Calculated properties

Calculations on hexagonal cesium magnesium trichloride (+1.5% strain along [0001], no Poisson relaxation) with GGA-PBE yield an average electron effective mass of 0.39 mₑ.
With GGA-PBEsol, we obtain for TaTi3Si4 (Pmmm) a density of states within about 0.2 eV of the Fermi energy of 0.580 states/eV per atom.
With r²SCAN, we obtain for Ga2Al2PAs3 (Cm) (uniaxial strain ε = -2% along [100]) an average volume per atom of 22 Å^3/atom.
Calculations on ordered Ga0.5Al0.5P (Pmc21) with GGA-PBEsol yield a density ρ of 3.245 g cm⁻³, an average nearest-neighbor distance of 2.357 Å, an a-axis length of 3.849 Å, a b-axis length of 6.660 Å, a lattice constant c of 6.332 Å and a P-site bond length averaged over the 4 nearest neighbours of 2.362 Å.